{"compound": "1T-SnS2 monolayer, free-standing, with adjacent upper-face and lower-face S vacancies at minimum separation and one Ta atom", "method": "rev-vdW-DF2 on r2SCAN+rVV10 geometries", "remark": "the same calculation in r2SCAN+rVV10 missed its lab check", "energy relative to an adatom on the pristine sheet (at the transition state for passing through) [eV]": 0.44}
{"compound": "single Cs atom on S-deficient freestanding monolayer 1T-PtS2, one S atom removed from the top surface", "method": "HSE06+rVV10 on r2SCAN+rVV10 geometries", "remark": "the same calculation in r2SCAN+rVV10 missed its lab check", "energy relative to an adatom on the pristine sheet (at its deepest site) [eV]": -1.18, "energy relative to an adatom on the pristine sheet (at the transition state for passing through) [eV]": 5.51}